Task: estimate the DFT-LDA result for a neutral Sn interstitial in K5SnAs3 (P21/c) (36-atom cell, from the pure elements) (remark: doubtful: it includes the strain energy of another functional's geometry).
Answer: defect formation enthalpy ΔHf 0.86 eV

Task: estimate the RPBE result for a neutral N vacancy in HfWCN (P3m1) (36-atom cell, from the pure elements) (remark: doubtful: it includes the strain energy of another functional's geometry).
Answer: defect formation enthalpy ΔHf 3.50 eV